Computed values

compound; case; theory; remark; contribution of cobalt 3d atomic orbitals to the molecular orbital that loses an electron on vertical ionization [%]; contribution of carbon 2p atomic orbitals to the molecular orbital that loses an electron on vertical ionization [%]; contribution of carbon 2s atomic orbitals to the molecular orbital that loses an electron on vertical ionization [%]; contribution of nitrogen 2p atomic orbitals to the molecular orbital that loses an electron on vertical ionization [%]; RMS radius of the orbital vacated by vertical ionization [Å]
gaseous CoCp(CO)(py); name: carbonyl(cyclopentadienyl)(pyridine)cobalt; ωB97M-V//ωB97X-D3(BJ); a ground state's spin is unsure; 47; 38; 4; 4; 1.8